DFT results

With PET-OMAD-S (machine-learned potential), we obtain for Sr4GeS5 in I4/mmm a volume of 25.3 Å³ per atom.